Calculated properties

According to r2SCAN+rVV10, C$_2$H$_{10}$Cl$_4$CuN$_2$ (space group P2$_1$/c, #14) has a hole density of states mass of 1.8 m_e, an effective density of valence states at 300 K of 6.2e+19 per cm³ and a distance to the next valence band of its spin of 0.12 eV.
According to r2SCAN+rVV10, GdYBr6 (space group C2) has a hole density of states mass of 1.4 m_e, an effective density of valence states at 300 K of 4.3e+19 per cm³, a distance to the next valence band of its spin of 0.14 eV and a distance to the valence top of the other spin of 0.10 eV.
At the r2SCAN+rVV10 level, ErBr3 (space group C2/m) shows a hole density of states mass of 3.2 m_e, an effective density of valence states at 300 K of 1.5e+20 per cm³ and a distance to the next valence band of 0.10 eV.
At the r2SCAN+rVV10 level, CaCl$_2$F$_2$ (space group C2/m, #12) shows a hole density of states mass of 12 m_e, an effective density of valence states at 300 K of 1.1e+21 per cm³ and a distance to the next valence band of 0.50 eV.
According to r2SCAN+rVV10, CrSbS$_4$ (space group C2/m, #12) has a hole density of states mass of 2.7 m_e, an effective density of valence states at 300 K of 1.1e+20 per cm³ and a distance to the next valence band of its spin of 0.04 eV.
According to r2SCAN+rVV10, GdAlCl6 (space group C2) has a hole density of states mass of 4.6 m_e, an effective density of valence states at 300 K of 2.4e+20 per cm³, a distance to the next valence band of its spin of 0.11 eV and a distance to the valence top of the other spin of 0.09 eV.
According to r2SCAN+rVV10, TaO$_2$At (space group Cmcm, #63) has a hole density of states mass of 1.2 m_e, an effective density of valence states at 300 K of 3.1e+19 per cm³ and a distance to the next valence band of 0.05 eV.
According to r2SCAN+rVV10, VO3H (space group P21/m) has a hole density of states mass of 11 m_e, an effective density of valence states at 300 K of 9.3e+20 per cm³ and a distance to the next valence band of 0.00 eV.